First-principles data

CsCl-type TmCd in Pm-3m, No. 221; r²SCAN; interband imaginary permittivity ε″ at 0.5 eV: 3.4; interband imaginary permittivity ε″ at 0.75 eV: 2.6; interband imaginary permittivity ε″ at 1 eV: 14; interband imaginary permittivity ε″ at 1.25 eV: 23; interband imaginary permittivity ε″ at 1.5 eV: 22; interband imaginary permittivity ε″ at 2 eV: 16
ZnIn8Sn2 in C2/m, No. 12; r²SCAN; interband imaginary permittivity ε″ at 3 eV: 5.5; interband imaginary permittivity ε″ at 5 eV: 1.2